Calculated properties

- Ni3Sn-type Mg3Cd, (0001) face, 10.2 Å thick: RPBE surface energy 0.59 J/m²
- Cd8Zn3HgS2Se10 (P1): PBEsol0 calculated widest gap near the Fermi level 2.041 eV, calculated gap between filled and empty levels 2.041 eV
- monoclinic CdMg2Zn2O5 (Cm, #8): PBE+D4 (remark: doubtful: it includes the strain energy of another functional's geometry) energy of formation -1.92 eV per atom
- orthorhombic Na2MgCl4 (Pbam, #55), (100) face, 6.9 Å thick: HSE06@PBE calculated band gap 5.31 eV
- tetragonal BaSrBiNbO6 (I-4, #82): PBEsol calculated band gap 2.21 eV
- triclinic Ga2Al2PAs3 (P1, #1), neutral gallium on the arsenic site (Ga(As)) (site 2 of 3), 32-atom supercell, referenced to the pure elements: PBE defect formation energy 2.37 eV
- monoclinic HfGeSi4N8 (Pm, #6): MACE-MPA-0+D3(BJ) (machine-learned potential) (remark: doubtful: the cell and its end members may not have kept one structure) energy of mixing from GeSi2N4 and HfSi2N4 in the Pm structure 20.98 meV/atom
- In5GaAs6 (Cm), (010) surface, 6.5 Å film: LDA ionization potential 5.09 eV